Task: estimate the r2SCAN+rVV10 result for a Cl atom (bonded to 2 Al of the surface) of reacted TaCl5 (split into Cl4Ta (on Al and N) and Cl (on Al)) on pristine AlN (10-10) facet (coverage 1.08 per nm²) (remark: other products may be lower).
Answer: distance from Cl to the nearest surface Al atom 2.31 angstrom, maximum Cl–Al bond distance to the substrate 2.56 angstrom and height relative to the topmost heavy atom of the surface before adsorption 1.9 angstrom